Computed values

[r2SCAN meta-GGA] orthorhombic Y3CuTe5 [Cmcm]: mean linear thermal expansion coefficient at 300 K within the full quasi-harmonic approximation (r2SCAN) = 14.9 ppm/°C, fraction of the positive contribution to thermal expansion canceled by modes with negative Grüneisen parameters at 300 K (r2SCAN) = 0.00 %
[r2SCAN meta-GGA] rhombohedral HfN [R-3m]: mean linear thermal expansion coefficient at 300 K within the full quasi-harmonic approximation (r2SCAN) = 6.6 ppm/°C, fraction of the positive contribution to thermal expansion canceled by modes with negative Grüneisen parameters at 300 K (r2SCAN) = 0.00 %; vs lab value: HfN (Fm-3m): linear thermal expansion coefficient 6.9 10⁻⁶/K (293 to 1373 K, porosity 3.1%)